DFT results

| Crystal | Space group | System | experimental value | Theory | Remark | Result |
|---|---|---|---|---|---|---|
| ScAlGe(100) surface | Cmcm, #63 | 9.8 Å thin film | - | DFT-LDA | - | WF 4.09 eV |
| InGaAl2P4 | I-4, #82 | - | - | HSE | - | calculated largest eigenvalue gap in the neighborhood of the Fermi level 2.345 eV; calculated electronic gap between occupied and empty levels 2.345 eV |
| In2PAs(100) surface | Pmn21, #31 | 10.6 Å thin film | - | HSE | - | calculated minimum direct band gap 1.527 eV |
| PtS | P42/mmc | Be substituting for Pt, 1 in 16 | undoped PtS (tetragonal, B17, P42/mmc): optical gap 0.8 eV (polycrystal) | RS-DDH | - | calculated largest eigenvalue gap in the neighborhood of the Fermi level 1.102 eV; calculated electronic gap between occupied and empty levels 1.102 eV |
| AcGaF6 | R-3m, #166 | point defect F(i)⁰, 24 atoms per supercell | - | r²SCAN | - | total spin moment per cell 1 μB; maximum spin magnetic moment on a single atom 0.448 μB |
| LaYAg2 | P4/mmm, #123 | - | - | GGA-PBEsol | - | lowest zone-center optical phonon frequency (negative if imaginary) 70.42 1/cm |
| BaCoTe2O8(100) surface | C2/m, #12 | 8.4 Å thin film | - | HISS | doubtful: it includes the strain energy of another functional's geometry | surface energy σ 0.95 J/m² |
| Cu6Zn5Ge(001) surface | P2/m, #10 | 19.1 Å thin film | - | r²SCAN | - | surface energy σ 1.19 J/m² |
| Zr5C2N3(110) surface | I4/mmm, #139 | 6.9 Å thin film | - | SOGGA | doubtful: it includes the strain energy of another functional's geometry | surface energy σ 1.74 J/m² |
| Ca3InN3 | Cmcm, #63 | point defect N(i)⁰, 28 atoms per supercell | - | WC | doubtful: the result may have an error that comes from the set-up or the analysis | maximum spin magnetic moment on a single atom 0.039 μB |
| Pd3S2 | R32, #155 | - | - | r²SCAN | - | enthalpy of formation -0.30 eV/atom |
| Sr2PtZn | Amm2, #38 | - | - | r²SCAN | - | density of states N(E) averaged over approximately E_F ± 0.4 eV 0.532 states/eV per atom |
| Hf2VC3 | I4/mmm, #139 | - | - | r²SCAN | - | density of states N(E) averaged over approximately E_F ± 0.2 eV 0.356 states/eV per atom |
| In3AlN4 | P3m1, #156 | point defect Sn(In) (site 1 of 6), 1 out of 18 | - | r²SCAN | - | energy of substitution 0.51 eV |
| CaPd2Sn(100) surface | Pmmn, #59 | 11.4 Å thin film | - | r2SCAN+D3(BJ) | - | surface energy σ 1.22 J/m² |
| HfZrSn2S8 | C2/m, #12 | - | - | GGA-PBEsol | - | calculated VBM–CBM gap 0.33 eV |